Computed values

r2SCAN meta-GGA gives Mg3Pt2Au in P4/mmm a V/N of 16.1 Å^3/atom.

r2SCAN meta-GGA predicts that Lu3C in Immm (on the lattice of Y3C) has a minimum optical phonon frequency ω_min at the Γ point (imaginary modes negative) of 79.35 cm⁻¹.